First-principles data

crystal, symmetry, method, result
PaKRbBr₆, P3̄1c, r²SCAN+rVV10, closest Pa–Br contact distance 2.81 Å; closest K–Br contact distance 3.26 Å; closest Rb–Br contact distance 3.39 Å
CsInF₄·2H₂O, C2/c, r²SCAN, stiffness matrix element C46 2.4 GPa
Fe₈CrNb₃, R3m, r²SCAN, "plasma energy ħω_p 2.56 eV; RMS Fermi velocity 2.34 ×10⁵ m/s; interconnect figure of merit ρλ 19.4 ×10⁻¹⁶ Ω m²; ω_p,min 2.30 eV; maximum plasma frequency 2.68 eV; electrical resistivity times electron mean free path (ρ·λ) for transport along the best axis 17.3 ×10⁻¹⁶ Ω m²"
PtPdRhNb, I4̄m2, r²SCAN, reflectance at a wavelength of 450 nm 60 %; reflectance at a wavelength of 550 nm 55 %; reflectance at a wavelength of 633 nm 54 %; reflectance at a wavelength of 650 nm 53 %
CaY3Ru2, P4/mmm, r²SCAN, DOS at E_F 0.59 per eV per atom
C14H10CoN6O4, Cc, r²SCAN+rVV10, stiffness matrix element C11 28.4 GPa; stiffness matrix element C12 19.1 GPa; stiffness matrix element C13 17.3 GPa; stiffness matrix element C22 24.7 GPa; stiffness matrix element C23 15.6 GPa; stiffness matrix element C33 27.5 GPa
PaHgKCl₆, P3̄1c, r²SCAN+rVV10, E_hull 83 meV per atom; E_coh 3.73 eV per atom; ρ_calc 3.54 g/cm^3; energy of formation including the spin-orbit interaction -1.907 eV per atom
Sc2Ni17C3, R-3m, r²SCAN, E_form -0.07 eV per atom
InSr₂GeSe₅, Cmc2₁, r²SCAN+rVV10, V_zz(In) -5.34 ×10²¹ V/m²; η_Q(In) 0.94; abs(C_Q) for In 99.7 MHz; highest pure quadrupole resonance frequency of indium 15.4 MHz; V_zz(Ge) -6.12 ×10²¹ V/m²; η_Q(Ge) 0.49
AlSCl, C2/m, r²SCAN+rVV10, m_e*[010] 0.20 m₀; electron effective mass at 10° from the normal to the ab plane 1.9 m₀; effective electron mass at 10° to the a direction 10 m₀
CaY2Cu, P4/mmm, r²SCAN, hyperbolic bandwidth 0.00 eV; interband ε_2 averaged over 800–2500 nm 30
InPd₈Mg₂, C2/m, r²SCAN, calculated VBM–CBM gap 0.00 eV
N₃H₁₂Ga₂P₃O₁₂, C2/c, r²SCAN shifted to the HSE06 gap, energy at which direct absorption first reaches 1 per micrometre 7.35 eV; calculated onset energy in excess of the band gap E_g 1.10 eV; energy at which direct absorption first reaches 10 per micrometre 8.03 eV; direct absorption coefficient at 589 nm 0.00 per μm; theoretical maximum power conversion efficiency of a 0.5 μm thick solar cell from direct absorption 0.0 %
AgS₃Br, P1̄, r²SCAN + SOC, valence-band spin splitting Δ_v 0.00 meV; valence-band spin-splitting coefficient α 0.00 eV Å; conduction-band spin splitting 0.00 meV; k-linear conduction-band spin-splitting coefficient 0.00 eV Å
SnLa₂Si₂, Cmmm, r²SCAN, V_zz(Si) -3.00 ×10²¹ V/m²; η_Q(Si) 0.48
Zn₂AuBa₂, C2/m, r²SCAN, ε_2 at 0.5 eV excluding the intraband (Drude) term 76; ε_2 at 0.75 eV excluding the intraband (Drude) term 53; ε_2 at 1 eV excluding the intraband (Drude) term 35; ε_2 at 1.25 eV excluding the intraband (Drude) term 26; ε_2 at 1.5 eV excluding the intraband (Drude) term 19; ε_2 at 2 eV excluding the intraband (Drude) term 8.8
TaTlS₃, Pnma, r²SCAN, Bader volume averaged over Tl sites 27.1 Å³; Bader volume averaged over Ta sites 12.2 Å³; Bader volume averaged over S sites 26.5 Å³
NiP₂Se₆, C2, r²SCAN+rVV10 shifted to the HSE06 gap, long-wavelength refractive index 3.93; optical dielectric constant 15.4; refractive index at 589 nm 2.16; Δn (long-wavelength limit) 0.866; birefringence Δn at 589 nm 0.498; energy at which direct absorption first reaches 1 per micrometre 0.94 eV
Ga₂RuLu, P2₁/m, r²SCAN, Ga–Ga nearest-neighbor distance 2.50 Å; closest Ru–Ga contact distance 2.58 Å; closest Lu–Ru contact distance 2.76 Å
PaLiNa₂S₄, P2/m, r²SCAN, "per-atom electron population of the occupied Pa(6d) states 2.8; per-atom electron population of the occupied Pa(5f) states 1.7; protactinium 5f band centre (filled states only, valence band top at zero) -1.03 eV; per-atom electron population of the occupied S(3p) states 4.7; sulfur 3p band centre (filled states only, valence band top at zero) -1.52 eV"
HfRuP, Pnma, r²SCAN, Bader volume averaged over Hf sites 12.7 Å³; Bader volume averaged over Ru sites 16.4 Å³; Bader volume averaged over P sites 15.6 Å³
BiAsTeSe2, R3m, r²SCAN+rVV10 shifted to the HSE06 gap, RI at 589 nm (polarization ⊥ c) 7.17; refractive index for 589 nm light polarised parallel to the c-axis 6.16
Ga₂BaSiSe₆, P1, r²SCAN+rVV10, stiffness matrix element C11 71.6 GPa; stiffness matrix element C12 19.9 GPa; stiffness matrix element C13 10.8 GPa; stiffness matrix element C22 68.1 GPa; stiffness matrix element C23 21.0 GPa; stiffness matrix element C33 71.1 GPa
Y8PtTe4S3, R-3m, r²SCAN+rVV10, calculated VBM–CBM gap 0.00 eV